Relaxed structures from a DFT study of Se on Si's site at the perfect screw dislocation in Si (Fd-3m)

They can include metastable forms and reference structures, such as a clean host or a free molecule. Learned potentials proposed many of the starting structures, and made any amorphous part.

The defect in the dipole's cell (SeSi575, charge +1), relaxed in r2SCAN:
576
Lattice="20.3435 -18.8596 1.9249 19.8426 18.8596 -1.9245 0 0 15.3992" pbc="T T T"
Si 28.894 9.799 -0.954
Si 13.272 6.641 -0.654
Si 13.269 9.007 -0.736
Si 26.667 9.033 -0.745
Si 15.497 9.785 -0.568
Si 24.412 12.997 -0.575
Si 17.762 5.879 -0.471
Si 24.455 5.901 -0.542
Si 19.984 6.679 -0.458
Si 19.972 9.037 -0.499
Si 22.197 9.835 -0.54
Si 15.492 12.143 -0.537
Si 22.187 12.195 -0.484
Si 17.715 12.936 -0.45
Si 17.791 3.523 -0.33
Si 17.692 15.291 -0.313
Si 19.907 16.101 -0.287
Si 15.729 0.367 -0.037
Si 39.08 0.389 0.027
Si 19.859 18.453 -0.023
Si 5.596 0.437 0.084
Si 32.536 0.355 0.073
Si 24.642 -3.506 0.38
Si 13.496 -2.812 0.357
Si 5.489 2.782 0.361
Si 34.551 3.492 0.42
Si 26.864 -2.703 0.524
Si 28.782 0.565 0.48
Si 11.312 -3.706 0.643
Si 32.333 2.688 0.568
Si 7.72 3.509 0.606
Si 11.303 -6.026 0.721
Si 7.712 5.883 0.697
Si 29.144 -6.665 0.816
Si 30.019 6.677 0.867
Si 30.022 9.032 0.933
Si 9.052 -6.699 1.045
Si 9.926 6.654 1.038
Si 9.925 9.017 0.952
Si 31.366 -5.909 1.157
Si 31.37 -3.549 1.235
Si 27.764 3.678 1.241
Si 27.769 5.996 1.173
Si 12.162 9.756 1.171
Si 25.554 9.825 1.229
Si 12.202 2.683 1.341
Si 14.403 5.863 1.324
Si 25.547 12.195 1.297
Si 6.758 -2.67 1.382
Si 16.63 6.651 1.428
Si 23.333 6.691 1.393
Si 16.619 9.01 1.377
Si 23.323 9.051 1.366
Si 18.844 9.805 1.426
Si 14.382 12.905 1.391
Si 4.541 -3.497 1.506
Si 33.595 -2.801 1.542
Si 25.578 2.785 1.526
Si 14.421 3.5 1.479
Si 21.109 5.898 1.471
Si 18.831 12.163 1.473
Si 21.052 12.961 1.465
Si 10.282 -0.551 1.603
Si 18.917 2.737 1.627
Si 21.133 3.54 1.601
Si 21.02 15.316 1.614
Si 25.507 0.426 1.828
Si 16.778 -0.426 1.944
Si 23.339 -0.383 1.906
Si 2.204 0.41 1.92
Si 12.401 0.358 1.878
Si 18.987 0.385 1.887
Si 33.595 -0.467 1.951
Si 6.67 -0.344 2.034
Si 35.781 0.367 1.973
Si 19.173 -16.118 2.198
Si 21.382 -15.306 2.212
Si 21.273 -3.539 2.197
Si 16.823 -2.781 2.179
Si 23.483 -2.726 2.238
Si 21.357 -12.95 2.34
Si 19.087 -6.697 2.336
Si 21.305 -5.893 2.341
Si 14.612 -3.586 2.288
Si 35.681 2.712 2.293
Si 4.367 3.571 2.288
Si 16.897 -12.211 2.387
Si 23.573 -12.148 2.409
Si 16.881 -9.854 2.432
Si 23.569 -9.789 2.437
Si 19.102 -9.053 2.384
Si 14.628 -5.941 2.422
Si 14.675 -13.009 2.486
Si 25.789 -6.627 2.499
Si 10.15 -2.776 2.512
Si 12.415 -9.087 2.633
Si 25.787 -8.983 2.568
Si 12.414 -6.74 2.635
Si 28.038 -3.494 2.555
Si 31.162 3.497 2.596
Si 28.025 -5.861 2.681
Si 8.813 2.866 2.653
Si 31.158 5.858 2.718
Si 8.706 0.56 2.933
Si 28.767 0.6 2.916
Si 28.893 9.826 2.91
Si 7.933 -5.877 3.037
Si 11.059 5.85 3.032
Si 32.514 -6.76 3.078
Si 28.906 2.904 3.111
Si 26.663 9.066 3.145
Si 7.943 -3.506 3.157
Si 30.252 -2.766 3.156
Si 11.061 3.484 3.177
Si 13.282 6.637 3.219
Si 26.664 6.712 3.157
Si 13.276 8.998 3.15
Si 24.442 5.926 3.323
Si 19.971 9.03 3.349
Si 15.502 9.78 3.294
Si 22.196 9.825 3.308
Si 15.493 12.137 3.332
Si 24.412 12.978 3.267
Si 24.456 3.571 3.445
Si 17.757 5.873 3.377
Si 19.981 6.671 3.389
Si 22.186 12.185 3.363
Si 17.712 12.937 3.412
Si 34.718 -3.602 3.456
Si 3.389 -2.73 3.49
Si 15.562 2.709 3.464
Si 17.782 3.514 3.517
Si 36.928 -2.79 3.563
Si 22.244 2.767 3.552
Si 17.683 15.294 3.559
Si 19.896 16.101 3.578
Si 26.736 -0.341 3.73
Si 3.237 -0.388 3.84
Si 20.089 -0.402 3.843
Si 36.914 -0.439 3.844
Si 15.605 0.364 3.822
Si 22.274 0.416 3.811
Si 13.379 -0.454 3.926
Si 5.402 0.43 3.908
Si 32.526 0.363 3.917
Si 39.107 0.381 3.87
Si 19.825 18.45 3.873
Si 22.503 -16.098 4.112
Si 17.941 -3.568 4.118
Si 20.149 -2.755 4.089
Si 30.405 -0.557 4.099
Si 18.051 -15.339 4.157
Si 24.627 -3.491 4.22
Si 13.485 -2.8 4.207
Si 5.475 2.79 4.215
Si 18.02 -12.983 4.291
Si 24.692 -12.934 4.336
Si 20.238 -12.179 4.275
Si 20.224 -9.821 4.311
Si 22.445 -9.018 4.347
Si 15.752 -6.724 4.334
Si 22.434 -6.659 4.29
Si 17.968 -5.923 4.255
Si 26.845 -2.671 4.334
Si 34.535 3.491 4.272
Si 15.759 -9.081 4.372
Si 24.655 -5.853 4.379
Si 32.316 2.686 4.42
Si 13.547 -12.236 4.453
Si 26.913 -12.151 4.501
Si 13.541 -9.884 4.512
Si 26.91 -9.797 4.508
Si 11.253 -3.526 4.46
Si 7.659 3.683 4.493
Si 11.263 -5.901 4.559
Si 7.67 6.003 4.563
Si 29.138 -9.045 4.748
Si 29.142 -6.689 4.666
Si 30.022 6.651 4.707
Si 9.927 9.025 4.804
Si 30.02 9.013 4.776
Si 9.048 -6.671 4.908
Si 9.922 6.668 4.884
Si 31.396 -6.027 4.976
Si 31.412 -3.712 5.013
Si 27.8 5.895 5.044
Si 12.152 9.784 5.048
Si 27.805 3.533 5.135
Si 25.539 9.847 5.101
Si 6.769 -2.704 5.202
Si 12.214 2.652 5.223
Si 14.407 5.841 5.187
Si 16.625 9.001 5.233
Si 23.315 9.056 5.224
Si 25.533 12.206 5.163
Si 4.55 -3.519 5.344
Si 14.432 3.476 5.342
Si 21.101 5.903 5.328
Si 16.633 6.641 5.284
Si 23.323 6.698 5.257
Si 18.85 9.8 5.277
Si 18.841 12.159 5.324
Si 14.368 12.918 5.251
Si 21.064 12.962 5.315
Si 33.587 -2.819 5.377
Si 25.576 2.788 5.373
Si 8.688 0.531 5.455
Si 18.909 2.739 5.478
Si 21.124 3.547 5.46
Si 21.037 15.321 5.46
Si 25.632 0.442 5.643
Si 6.572 -0.378 5.739
Si 23.423 -0.375 5.743
Si 18.968 0.386 5.725
Si 33.657 -0.469 5.758
Si 16.776 -0.429 5.752
Si 2.191 0.406 5.83
Si 35.822 0.354 5.808
Si 12.299 0.326 5.875
Si 19.178 -16.127 6.045
Si 21.269 -3.534 6.045
Si 16.818 -2.782 6.021
Si 21.387 -15.318 6.059
Si 14.609 -3.592 6.133
Si 23.478 -2.72 6.083
Si 35.684 2.697 6.127
Si 4.361 3.569 6.145
Si 21.36 -12.961 6.188
Si 16.89 -12.212 6.237
Si 19.099 -9.052 6.236
Si 19.087 -6.695 6.189
Si 21.304 -5.89 6.192
Si 14.67 -13.013 6.341
Si 23.576 -12.158 6.259
Si 16.879 -9.854 6.283
Si 23.564 -9.802 6.285
Si 25.776 -6.661 6.338
Si 14.627 -5.948 6.263
Si 25.789 -9.021 6.41
Si 12.405 -6.732 6.437
Si 27.987 -3.513 6.362
Si 8.822 2.756 6.361
Si 12.407 -9.089 6.454
Si 27.998 -5.876 6.515
Si 10.159 -2.884 6.506
Si 31.131 3.465 6.453
Si 30.365 -0.616 6.567
Si 31.139 5.836 6.568
Si 30.242 -2.915 6.835
Si 10.266 -0.578 6.782
Si 28.892 9.805 6.756
Si 7.916 -5.869 6.9
Si 11.042 5.852 6.876
Si 32.49 -6.721 6.974
Si 7.912 -3.503 7.038
Si 28.918 2.717 7.037
Si 11.03 3.483 7
Si 26.674 6.684 6.996
Si 13.274 8.99 7
Si 26.666 9.042 6.987
Si 13.275 6.628 7.066
Si 15.499 9.78 7.142
Si 24.414 12.996 7.131
Si 17.765 5.877 7.234
Si 24.446 5.914 7.173
Si 19.986 6.677 7.248
Si 19.975 9.035 7.205
Si 22.198 9.834 7.166
Si 15.495 12.139 7.178
Si 22.19 12.194 7.219
Si 34.679 -3.587 7.32
Si 3.414 -2.73 7.331
Si 15.581 2.71 7.328
Si 24.464 3.56 7.304
Si 17.716 12.934 7.256
Si 36.892 -2.783 7.43
Si 22.247 2.761 7.402
Si 17.794 3.522 7.376
Si 17.691 15.291 7.396
Si 19.905 16.101 7.417
Si 32.35 0.296 7.61
Si 22.287 0.408 7.638
Si 13.568 -0.451 7.747
Si 3.375 -0.385 7.695
Si 20.079 -0.403 7.683
Si 26.624 -0.39 7.652
Si 36.816 -0.437 7.749
Si 15.733 0.367 7.669
Si 39.024 0.377 7.749
Si 19.843 18.454 7.678
Si 5.598 0.437 7.787
Si 28.764 0.46 7.832
Si 20.146 -2.756 7.941
Si 22.494 -16.098 7.975
Si 18.049 -15.344 7.999
Si 17.935 -3.564 7.967
Si 18.017 -12.989 8.136
Si 20.234 -12.185 8.12
Si 22.425 -6.671 8.138
Si 17.96 -5.922 8.105
Si 24.601 -3.519 8.055
Si 13.499 -2.811 8.059
Si 5.491 2.784 8.062
Si 34.529 3.463 8.1
Si 24.691 -12.934 8.196
Si 20.221 -9.829 8.158
Si 15.75 -9.085 8.222
Si 22.44 -9.027 8.194
Si 15.741 -6.726 8.186
Si 24.643 -5.873 8.22
Si 26.806 -2.712 8.175
Si 32.316 2.628 8.228
Si 13.527 -12.236 8.301
Si 11.314 -3.704 8.345
Si 7.72 3.513 8.307
Si 26.904 -12.132 8.399
Si 13.523 -9.871 8.358
Si 26.903 -9.783 8.384
Si 11.303 -6.024 8.423
Si 7.712 5.889 8.398
Si 29.126 -6.68 8.506
Si 29.137 -9.039 8.598
Si 30.024 6.647 8.561
Si 30.022 9.01 8.63
Si 9.925 6.663 8.74
Si 9.922 9.029 8.653
Si 9.052 -6.694 8.75
Si 31.331 -5.897 8.843
Si 31.279 -3.525 8.89
Si 27.8 5.904 8.898
Si 12.146 9.8 8.879
Si 25.553 9.831 8.949
Si 12.203 2.682 9.044
Si 27.822 3.552 8.982
Si 14.406 5.856 9.035
Si 25.547 12.199 9.007
Si 6.761 -2.669 9.083
Si 16.631 6.649 9.132
Si 23.333 6.693 9.109
Si 16.623 9.007 9.082
Si 23.323 9.052 9.075
Si 18.846 9.804 9.128
Si 14.365 12.93 9.087
Si 4.545 -3.498 9.207
Si 33.514 -2.811 9.243
Si 25.593 2.767 9.226
Si 14.423 3.494 9.186
Si 21.11 5.897 9.18
Si 18.835 12.161 9.174
Si 21.055 12.962 9.166
Si 10.284 -0.55 9.304
Si 18.921 2.735 9.334
Si 21.136 3.54 9.315
Si 21.026 15.317 9.311
Si 25.536 0.414 9.535
Si 33.316 -0.479 9.631
Si 23.359 -0.39 9.613
Si 2.194 0.413 9.618
Si 12.402 0.357 9.581
Si 18.989 0.383 9.604
Si 16.78 -0.43 9.652
Si 6.677 -0.343 9.733
Si 35.595 0.349 9.69
Si 19.159 -16.127 9.899
Si 21.371 -15.313 9.912
Si 21.27 -3.544 9.897
Si 16.826 -2.785 9.883
Si 23.481 -2.736 9.937
Si 21.35 -12.956 10.039
Si 19.083 -6.703 10.036
Si 21.3 -5.9 10.041
Si 14.614 -3.59 9.989
Si 35.65 2.703 9.985
Si 4.367 3.577 9.988
Si 16.882 -12.226 10.083
Si 23.568 -12.151 10.108
Si 16.873 -9.866 10.13
Si 23.564 -9.793 10.135
Si 19.094 -9.061 10.083
Si 14.626 -5.947 10.122
Si 14.659 -13.033 10.177
Si 25.777 -6.628 10.191
Si 27.977 -3.494 10.182
Si 10.151 -2.775 10.213
Si 12.412 -9.099 10.33
Si 25.782 -8.983 10.264
Si 12.412 -6.749 10.334
Si 28.981 0.066 10.291
Si 31.167 3.43 10.265
Si 28.009 -5.857 10.362
Si 8.815 2.87 10.352
Si 31.151 5.806 10.408
Si 30.062 -2.41 10.572
Si 8.711 0.563 10.632
Si 28.897 9.812 10.608
Si 7.934 -5.875 10.741
Si 29.007 2.523 10.748
Si 11.058 5.858 10.731
Si 32.481 -6.696 10.782
Si 13.269 9.019 10.843
Si 26.675 9.035 10.845
Si 7.944 -3.504 10.859
Si 11.061 3.49 10.877
Si 13.278 6.652 10.917
Si 26.689 6.666 10.858
Si 24.456 5.907 11.026
Si 15.498 9.791 10.988
Si 22.195 9.828 11.012
Si 15.488 12.15 11.021
Si 24.41 12.988 10.968
Si 34.687 -3.572 11.149
Si 17.757 5.87 11.079
Si 19.979 6.672 11.092
Si 19.971 9.03 11.05
Si 22.187 12.188 11.064
Si 17.71 12.943 11.104
Si 3.393 -2.725 11.187
Si 15.563 2.703 11.166
Si 17.781 3.512 11.219
Si 24.483 3.55 11.152
Si 17.687 15.3 11.243
Si 36.907 -2.781 11.259
Si 22.264 2.757 11.257
Si 19.901 16.106 11.268
Si 26.847 -0.42 11.362
Si 3.244 -0.382 11.53
Si 36.852 -0.428 11.519
Si 15.602 0.359 11.526
Si 22.312 0.406 11.527
Si 19.832 18.457 11.542
Si 13.377 -0.458 11.628
Si 20.114 -0.404 11.553
Si 5.408 0.436 11.602
Si 39.067 0.384 11.553
Si 22.501 -16.095 11.81
Si 17.947 -3.57 11.821
Si 20.159 -2.758 11.796
Si 32.455 0.47 11.782
Si 18.029 -15.354 11.852
Si 24.617 -3.515 11.921
Si 13.484 -2.804 11.907
Si 5.478 2.797 11.912
Si 18.006 -12.993 11.987
Si 24.695 -12.926 12.035
Si 20.227 -12.187 11.972
Si 20.218 -9.828 12.01
Si 22.439 -9.027 12.047
Si 15.75 -6.731 12.034
Si 22.428 -6.669 11.99
Si 17.968 -5.927 11.955
Si 26.834 -2.722 12.022
Si 34.572 3.543 11.968
Si 13.536 -12.259 12.148
Si 15.754 -9.09 12.07
Si 24.648 -5.87 12.08
Si 32.357 2.791 12.136
Si 26.917 -12.135 12.2
Si 13.534 -9.902 12.208
Si 26.917 -9.775 12.206
Si 11.253 -3.531 12.16
Si 7.662 3.692 12.191
Si 11.263 -5.907 12.258
Si 7.674 6.014 12.261
Si 29.146 -9.005 12.443
Si 29.143 -6.635 12.35
Si 30.032 6.619 12.4
Si 30.022 8.989 12.47
Si 9.927 9.051 12.495
Si 9.049 -6.681 12.607
Si 31.348 -5.799 12.613
Si 31.303 -3.393 12.589
Si 9.925 6.688 12.58
Se 30.274 0.267 12.712
Si 27.838 5.784 12.711
Si 12.139 9.854 12.712
Si 27.885 3.372 12.776
Si 25.54 9.848 12.784
Si 6.77 -2.7 12.901
Si 12.212 2.652 12.92
Si 14.405 5.842 12.877
Si 16.622 9.006 12.925
Si 23.318 9.052 12.92
Si 25.533 12.207 12.854
Si 14.366 12.942 12.933
Si 4.55 -3.512 13.043
Si 14.43 3.477 13.037
Si 21.104 5.9 13.024
Si 16.629 6.645 12.979
Si 23.326 6.692 12.95
Si 18.847 9.804 12.974
Si 18.839 12.163 13.017
Si 21.061 12.966 13.011
Si 33.556 -2.753 13.061
Si 25.626 2.746 13.066
Si 8.689 0.534 13.152
Si 18.912 2.736 13.176
Si 21.128 3.543 13.154
Si 21.037 15.324 13.155
Si 25.77 0.403 13.326
Si 6.572 -0.374 13.435
Si 23.513 -0.385 13.441
Si 18.972 0.383 13.422
Si 16.779 -0.433 13.451
Si 33.678 -0.424 13.516
Si 2.197 0.411 13.512
Si 35.842 0.39 13.513
Si 12.295 0.325 13.573
Si 19.168 -16.124 13.74
Si 16.819 -2.785 13.721
Si 21.381 -15.317 13.756
Si 14.609 -3.596 13.833
Si 21.288 -3.53 13.752
Si 23.506 -2.724 13.797
Si 35.693 2.729 13.832
Si 4.363 3.573 13.842
Si 21.358 -12.959 13.886
Si 16.903 -12.192 13.937
Si 19.106 -9.044 13.935
Si 19.094 -6.688 13.89
Si 21.313 -5.886 13.894
Si 14.685 -12.975 14.043
Si 23.577 -12.155 13.957
Si 16.887 -9.84 13.983
Si 23.568 -9.798 13.985
Si 25.785 -6.652 14.044
Si 14.626 -5.952 13.962
Si 25.794 -9.013 14.113
Si 12.404 -6.741 14.135
Si 27.994 -3.498 14.081
Si 8.823 2.76 14.057
Si 12.406 -9.1 14.152
Si 28.01 -5.861 14.223
Si 10.158 -2.885 14.205
Si 31.153 3.502 14.174
Si 31.151 5.862 14.289
Si 10.263 -0.578 14.48
Si 32.466 -6.622 14.612
Si 7.916 -5.871 14.596
Si 30.247 -2.883 14.599
Si 11.041 5.858 14.568
Si 26.679 6.672 14.634
Si 7.911 -3.504 14.736
Si 11.03 3.488 14.695
Si 28.95 2.725 14.79
Si 30.494 -0.603 14.881
Si 34.686 -3.564 14.986
Si 3.412 -2.726 15.028
Si 15.579 2.711 15.022
Si 24.477 3.543 14.98
Si 36.908 -2.773 15.109
Si 22.255 2.757 15.089
Si 22.311 0.403 15.312
Si 13.565 -0.452 15.442
Si 3.372 -0.382 15.387
Si 20.094 -0.403 15.369
Si 26.707 -0.382 15.409
Si 36.896 -0.425 15.414
Si 20.151 -2.754 15.639
Si 22.495 -16.094 15.669
Si 18.06 -15.329 15.703
Si 17.939 -3.56 15.667
Si 18.026 -12.975 15.837
Si 20.242 -12.176 15.82
Si 22.438 -6.662 15.841
Si 17.964 -5.918 15.804
Si 24.694 -12.93 15.894
Si 20.229 -9.819 15.858
Si 15.757 -9.076 15.923
Si 22.448 -9.018 15.895
Si 15.745 -6.719 15.886
Si 24.659 -5.863 15.929
Si 13.539 -12.218 16.009
Si 26.908 -12.128 16.099
Si 13.529 -9.857 16.06
Si 26.91 -9.777 16.086
Si 29.144 -9.028 16.301
